Simulation summary

Calculations on Sc2Co3Ga (R-3m) (+1% uniaxial strain along [1-100], other dimensions held) with PET-OMat-S (machine-learned potential) yield an energy relative to the unstrained cell of 0.887 meV/atom and a uniaxial stress, positive in tension of 1.984 GPa.

With DFT (r2SCAN), we obtain for SrNiTeO6 (P312) (+3.6% biaxial strain in the (0001) plane, other dimensions held) an energy relative to the unstrained cell of 33.56 meV/atom and a mean in-plane stress, positive in tension of 10.50 GPa.

Calculations on wurtzite cadmium sulfide (+1% uniaxial strain along [0001]) with DFT (PBEsol) yield an energy relative to the unstrained cell of 0.467 meV/atom and a uniaxial stress, positive in tension of 0.681 GPa.

Calculations on Bi2 Se2 Sn1 Te2 (R3m) (+1.6% biaxial strain in the (0001) plane) with rVV10 yield an energy relative to the unstrained cell of 3.269 meV/atom and a mean in-plane stress, positive in tension of 0.995 GPa.

With MACE-MPA-0 (machine-learned potential), we obtain for Ca1 Ir2 Zr1 (P4/mmm) (-1.5% biaxial strain in the (001) plane) an energy relative to the unstrained cell of 4.881 meV/atom and a mean in-plane stress, positive in tension of -2.716 GPa.

With PET-OMAD-S+D3(BJ) (machine-learned potential), we obtain for half-Heusler TiIrAs (+1% biaxial strain in the (001) plane, other dimensions held) an energy relative to the unstrained cell of 4.746 meV/atom and a mean in-plane stress, positive in tension of 4.355 GPa.

With PET-MAD-S 1.6 (machine-learned potential), we obtain for Al$_2$O$_3$ (alumina) (R3m) (-1.5% biaxial strain in the (0001) plane) an energy relative to the unstrained cell of 7.720 meV/atom and a mean in-plane stress, positive in tension of -9.409 GPa.

With PET-OMAD-S+D3(BJ) (machine-learned potential), we obtain for N2 Se1 Zr2 (P6$_3$/mmc) (-1% biaxial strain in the (0001) plane) an energy relative to the unstrained cell of 3.401 meV/atom and a mean in-plane stress, positive in tension of -3.834 GPa.